Simulation summary

the a fault with a vector of about [0.7 -0.7 0.5], which began as the antiphase boundary on (1 1 0) with displacement vector 1/2[1 -1 1] in CsCl-type NiAl | r²SCAN (remark: it slid to another displacement vector as it relaxed) | excess volume per area: 0.09 Å | shortest Al-Al distance: 2.73 Å | shortest Al-Ni distance: 2.45 Å | shortest Ni-Ni distance: 2.67 Å
asymmetric 33.6° grain boundary (-2 -13 5)/(-3 -3 2) (Σ33) in fcc Ir | r²SCAN | excess volume per area: 0.42 Å | shortest Ir-Ir distance: 2.40 Å